DFT results

Mo2Fe (#69), +3% uniaxial deformation along [001] | vdW-DF-C09 | magnetization M 0.72 μ_B/atom
nickel hexathiohypodiphosphate (NiPS3) (#12), +2.4% uniaxial deformation along [010] | PBE+D3(BJ) (remark: not the ground state) | magnetization M 0.39 μ_B/atom
WFe (#65), (001) in-plane biaxial strain of -3.6%, no out-of-plane cell relaxation | PBEsol | magnetization M 0.00 μ_B/atom
Mn9InGa2 (#189), under biaxial strain of -1% in the (0001) plane | PBEsol (remark: doubtful) | magnetization M 0.35 μ_B/atom